DFT results

formula; space group; case; method; vacuum work function [eV]
Mg6CrVO8(100); P4/mmm, no. 123; Mg2CrVO4-terminated, with Mg4O4 beneath; r²SCAN; 2.01
CaNi2As2(101); I4/mmm, no. 139; As-terminated, with Ni beneath; r²SCAN; 4.68
Ca2Pt2ZnAl; Ibam; (010) surface, ending in Ca over Pt; r²SCAN; 2.43
LaPd2Si2; I4/mmm; (103) surface, ending in Pd over Si; r²SCAN; 3.71
Cr3Si-type Mo3Si(110); -; terminated by half a layer of Si, with Mo beneath; r²SCAN; 4.59
Y3Ir2(101); I4/mcm, no. 140; Ir-terminated, with Y beneath; r²SCAN; 3.00
ZrAl8C7(10-11); R-3m, no. 166; C-terminated, with Zr beneath; r²SCAN; 4.96
Fe4Ga; I4/m; (101) surface, ending in Fe over Fe, Fe and Ga; r²SCAN; 3.95
Ti2AlC; R3m; (0001) surface, ending in Ti over C; r²SCAN; 4.68
La2MnAgAs2O2(001); P-4m2, no. 115; La-terminated, with 2 O beneath; r²SCAN; 3.04
La5Co2(001); C2/c, no. 15; La-terminated, with La and Co beneath; r²SCAN; 2.75
NaBa2OsO6; Fm-3m; (111) surface, ending in Ba over 3 O; r²SCAN; 3.68
PdSn4(010); Ccce, no. 68; terminated by 2 Sn, with Pd beneath; r²SCAN; 4.15
LaPd3S4(100); Pm-3n, no. 223; terminated by half a layer of LaPd2, with PdS4 beneath; r²SCAN; 3.59
MnFeCo2(001); P4/mmm, no. 123; Mn-terminated, with Co beneath; r²SCAN; 3.83
Zr2WSi2(100); P4/mbm, no. 127; Zr-terminated, with Si beneath; r²SCAN; 3.90